DFT results

rev-vdW-DF2//r2SCAN+rVV10 gives the reaction N-H* + ZrCl4 → N-ZrCl3* + HCl (first ligand exchange) on α-cristobalite SiO2(101) functionalized with 4.9 NH2 groups per square nanometer (computational cell spanning 1.63 nm^2) (remark: r2SCAN+rVV10 missed its lab check on barriers; the surface is metastable, as it has a lower form) an activation energy E_a measured from the adsorbed state of 1.09 eV, a barrier height measured from the separated reactants of -0.40 eV, a backward activation energy from the adsorbed product complex of 0.05 eV and an overall ΔE‡ including the desorption step (greatest rise from any state to any that follows it) of 1.34 eV.

optB88-vdW//r2SCAN+rVV10 gives the reaction MoO2Cl2 → MoO2Cl2(Cl)* (in which the surface's Si-Cl bond parts, with what it took from the surface in brackets) on Cl-terminated Si(100)-(2×1), one Cl per surface dimer atom (1.18 nm² periodic slab model) (remark: r2SCAN+rVV10 missed its lab check on barriers) an activation barrier relative to the adsorbed state of 0.46 eV and an energy of the transition state with respect to the separated reactants of 0.07 eV.